Task: estimate the r2SCAN meta-GGA result for tetragonal tungsten disilicide (#139).
Answer: TCR at 300 K 0.41 % per K, electrical resistivity at 77 K 0.98 uOhm cm, 300 K resistivity of a 8 nm line along the most conductive of the three axes 24 uOhm cm, electronic mean free path λ at T = 300 K weighted by contribution to the current 51 nm, Drude scattering time τ at 300 K 64 fs and electronic thermal conductivity LσT at 300 K (Wiedemann–Franz) 71 W/mK

Task: estimate the r2SCAN meta-GGA result for Mg$_{3}$Pt$_{2}$Au (#123).
Answer: TCR at 300 K 0.35 % per K, electrical resistivity at 77 K 1.1 uOhm cm, 300 K resistivity of a 8 nm line along the most conductive of the three axes 16 uOhm cm, electronic mean free path λ at T = 300 K weighted by contribution to the current 28 nm, Drude scattering time τ at 300 K 21 fs and electronic thermal conductivity LσT at 300 K (Wiedemann–Franz) 140 W/mK

Task: estimate the PBEsol + SOC result for ThMg$_{2}$ (#227).
Answer: TCR at 300 K 0.34 % per K, electrical resistivity at 77 K 12 uOhm cm, 300 K resistivity of a 8 nm line along the most conductive of the three axes 76 uOhm cm, electronic mean free path λ at T = 300 K weighted by contribution to the current 3.5 nm, Drude scattering time τ at 300 K 8.4 fs and electronic thermal conductivity LσT at 300 K (Wiedemann–Franz) 13 W/mK

Task: estimate the PBEsol + SOC result for LaPdHg (P-62m).
Answer: TCR at 300 K 0.34 % per K, electrical resistivity at 77 K 11 uOhm cm, 300 K resistivity of a 8 nm line along the most conductive of the three axes 40 uOhm cm, electronic mean free path λ at T = 300 K weighted by contribution to the current 4.0 nm, Drude scattering time τ at 300 K 9.1 fs and electronic thermal conductivity LσT at 300 K (Wiedemann–Franz) 14 W/mK

Task: estimate the r2SCAN meta-GGA result for Au$_{2}$HfIn (#225).
Answer: TCR at 300 K 0.34 % per K, electrical resistivity at 77 K 4.4 uOhm cm, 300 K resistivity of a 8 nm line along the most conductive of the three axes 32 uOhm cm, electronic mean free path λ at T = 300 K weighted by contribution to the current 7.6 nm, Drude scattering time τ at 300 K 7.9 fs and electronic thermal conductivity LσT at 300 K (Wiedemann–Franz) 39 W/mK

Q: What does r2SCAN meta-GGA give for Y$_{3}$Mg$_{3}$Pt$_{2}$Cu (#189)?
A: The TCR at 300 K is 0.35 % per K, the electrical resistivity at 77 K is 6.8 uOhm cm, the 300 K resistivity of a 8 nm line along the most conductive of the three axes is 26 uOhm cm, the electronic mean free path λ at T = 300 K weighted by contribution to the current is 5.2 nm, the Drude scattering time τ at 300 K is 9.2 fs and the electronic thermal conductivity LσT at 300 K (Wiedemann–Franz) is 20 W/mK.

Q: What does r2SCAN meta-GGA give for Heusler LiNi2Ge (Fm-3m)?
A: The TCR at 300 K is 0.36 % per K, the electrical resistivity at 77 K is 1.6 uOhm cm, the 300 K resistivity of a 8 nm line along the most conductive of the three axes is 20 uOhm cm, the electronic mean free path λ at T = 300 K weighted by contribution to the current is 10 nm, the Drude scattering time τ at 300 K is 12 fs and the electronic thermal conductivity LσT at 300 K (Wiedemann–Franz) is 77 W/mK.

Task: estimate the r2SCAN meta-GGA result for V$_{3}$B$_{4}$ (#71).
Answer: TCR at 300 K 0.49 % per K, electrical resistivity at 77 K 0.37 uOhm cm, 300 K resistivity of a 8 nm line along the most conductive of the three axes 18 uOhm cm, electronic mean free path λ at T = 300 K weighted by contribution to the current 9.9 nm, Drude scattering time τ at 300 K 20 fs and electronic thermal conductivity LσT at 300 K (Wiedemann–Franz) 72 W/mK

Q: What does PBEsol + SOC give for CsCl-type IrGa?
A: The TCR at 300 K is 0.35 % per K, the electrical resistivity at 77 K is 2.6 uOhm cm, the 300 K resistivity of a 8 nm line along the most conductive of the three axes is 39 uOhm cm, the electronic mean free path λ at T = 300 K weighted by contribution to the current is 18 nm, the Drude scattering time τ at 300 K is 17 fs and the electronic thermal conductivity LσT at 300 K (Wiedemann–Franz) is 59 W/mK.

Q: What does r2SCAN meta-GGA give for ScNbB$_{4}$ (#71)?
A: The TCR at 300 K is 0.51 % per K, the electrical resistivity at 77 K is 0.41 uOhm cm, the 300 K resistivity of a 8 nm line along the most conductive of the three axes is 30 uOhm cm, the electronic mean free path λ at T = 300 K weighted by contribution to the current is 28 nm, the Drude scattering time τ at 300 K is 34 fs and the electronic thermal conductivity LσT at 300 K (Wiedemann–Franz) is 92 W/mK.

Task: estimate the r2SCAN meta-GGA result for LuNiSi$_{2}$ (#63).
Answer: TCR at 300 K 0.38 % per K, electrical resistivity at 77 K 2.4 uOhm cm, 300 K resistivity of a 8 nm line along the most conductive of the three axes 27 uOhm cm, electronic mean free path λ at T = 300 K weighted by contribution to the current 8.6 nm, Drude scattering time τ at 300 K 11 fs and electronic thermal conductivity LσT at 300 K (Wiedemann–Franz) 42 W/mK

Task: estimate the r2SCAN meta-GGA result for Sc$_{2}$O (#141).
Answer: TCR at 300 K 0.41 % per K, electrical resistivity at 77 K 4.8 uOhm cm, 300 K resistivity of a 8 nm line along the most conductive of the three axes 56 uOhm cm, electronic mean free path λ at T = 300 K weighted by contribution to the current 5.2 nm, Drude scattering time τ at 300 K 14 fs and electronic thermal conductivity LσT at 300 K (Wiedemann–Franz) 14 W/mK

Task: estimate the r2SCAN meta-GGA result for Zr3C2O (C2/m).
Answer: TCR at 300 K 0.46 % per K, electrical resistivity at 77 K 1.2 uOhm cm, 300 K resistivity of a 8 nm line along the most conductive of the three axes 34 uOhm cm, electronic mean free path λ at T = 300 K weighted by contribution to the current 8.5 nm, Drude scattering time τ at 300 K 11 fs and electronic thermal conductivity LσT at 300 K (Wiedemann–Franz) 42 W/mK

Task: estimate the r2SCAN meta-GGA result for CaGa$_{2}$Al$_{2}$ (#139).
Answer: TCR at 300 K 0.37 % per K, electrical resistivity at 77 K 4.0 uOhm cm, 300 K resistivity of a 8 nm line along the most conductive of the three axes 34 uOhm cm, electronic mean free path λ at T = 300 K weighted by contribution to the current 8.3 nm, Drude scattering time τ at 300 K 9.2 fs and electronic thermal conductivity LσT at 300 K (Wiedemann–Franz) 30 W/mK

Task: estimate the r2SCAN meta-GGA result for La$_{3}$Ga$_{4}$Cl (#140).
Answer: TCR at 300 K 0.35 % per K, electrical resistivity at 77 K 9.4 uOhm cm, 300 K resistivity of a 8 nm line along the most conductive of the three axes 63 uOhm cm, electronic mean free path λ at T = 300 K weighted by contribution to the current 7.5 nm, Drude scattering time τ at 300 K 14 fs and electronic thermal conductivity LσT at 300 K (Wiedemann–Franz) 14 W/mK

Task: estimate the r2SCAN meta-GGA result for Re$_{3}$As$_{7}$ (#229).
Answer: TCR at 300 K 0.36 % per K, electrical resistivity at 77 K 72 uOhm cm, 300 K resistivity of a 8 nm line along the most conductive of the three axes 480 uOhm cm, electronic mean free path λ at T = 300 K weighted by contribution to the current 0.96 nm, Drude scattering time τ at 300 K 3.9 fs and electronic thermal conductivity LσT at 300 K (Wiedemann–Franz) 1.7 W/mK